Simulation summary

We ran r²SCAN+SOC on a (101) slab of TiSb2 (I4/mcm) (4.3 Å film) and found that its work function Φ is 4.5 eV. We ran r2SCAN meta-GGA on neutral interstitial K in CoKO2 (Cmme) (32-atom cell) (remark: doubtful) and found that its M_tot per cell is 0.032 Bohr magnetons and its highest spin moment of any atom is 2.523 Bohr magnetons. We ran RPBE on a (101) slab of Pb2Rh (I4/mcm) (11.0 Å film) and found that its DOS near E_F (about ±0.2 eV) is 0.632 states/eV per atom. We ran mBJ on SnZr2GeO8 (I-42m) and found that its calculated bandgap is 3.9 eV.